First-principles data

With DFT (r2SCAN), we obtain for CdS in F4̄3m (under uniaxial tension along [111], all other stress components relaxed) (remark: not checked against measurements) an engineering strain corresponding to the ideal tensile strength of 16.7 %.